At the r2SCAN+D3(BJ) level, α-oxygen (O) (C2/c starting geometry) shows a calculated energy gap of 2.70 eV.

At the MACE-MPA-0 (machine-learned potential) level, monoclinic KInAs (C2/m, #12) shows a modulus of rigidity (Hill average) of 8.11 GPa, a VRH Young's modulus of 21.91 GPa, a polycrystalline Poisson's ratio ν (Hill average) of 0.351, a longitudinal sound velocity v$_l$ (polycrystalline) of 2.990 km s⁻¹, an isotropic aggregate V$_S$ of 1.435 km s⁻¹ and a Debye temperature from elastic constants of 151.1 K.

At the sX-LDA level, trigonal GaAl$_5$P$_5$As (P3m1, #156) shows a calculated E$_g$ (direct) of 2.312 eV and a harmonic average of the effective mass of holes over crystal directions of 0.368 m_e.

At the GW (G0W0@HSE06) level, Pb3ZrTi2O9 (Cmmm) (at 6 GPa) shows a calculated E$_g$ (direct) of 3.559 eV.

According to HSE, Sn5Pb4Si3 (P3m1) (at 2 GPa) has a calculated energy gap of 0.00 eV.

At the LDA level, In4CuO7 (C2/m) (on the lattice of Y4CuO7) shows a N(E) within ~0.4 eV of E$_F$ of 0.077 states/eV per atom.

At the OFR2 level, TiCrIr6 (P-6m2) shows a N(E) within ~0.2 eV of E$_F$ of 0.526 states/eV per atom.

Measurements on In2S3 (β, I41/amd) find a band gap of 2.0 eV. According to BLYP+D3, monoclinic In$_2$S$_3$ (Cm, #8) has a calculated energy gap of 0.88 eV.